DFT results

Task: estimate the RPBE on r2SCAN geometries result for amorphous NbN with one added Y atom (atom relaxed after insertion at the largest voids, unweighted mean over sites) (remark: not checked against measurements; a learned potential made the glass; the glass settled further at some sites).
Answer: solution energy with respect to elemental bulk Y -0.88 eV

Task: estimate the r²SCAN result for Fe on Mo's site in MoC (P-6m2) (rich limits set by the pure elements or spontaneous vacancies, ignoring other compounds) (remark: not checked against measurements).
Answer: solution energy of Fe under Mo-rich conditions, relative to bulk Fe 2.34 eV and solution energy of Fe under C-rich conditions, relative to bulk Fe 1.91 eV